Simulation summary

compound & symmetry & theory & result \\
\hline
ScIrRhSi2 & I-4m2 & PBEsol+DMFT & maximum long-time d-shell magnetic moment in the paramagnetic phase 0.000 μB; instantaneous d-shell moment (maximum over sites) 1.157 μB; m*/m$_{band}$ 1.015 \\
Ta8AlGaGe2 & P422 & HISS+SOC & mean atomic volume 17 Å^3/atom \\
NaLiK$_{2}$S$_{2}$ (sodium lithium potassium sulfide) & C2, #5 & DFT (LDA) & enthalpy of formation -1.2 eV per atom \\
NbZrCu2 & P4mm & r2SCAN+SOC & enthalpy of formation 0.0 eV per atom \\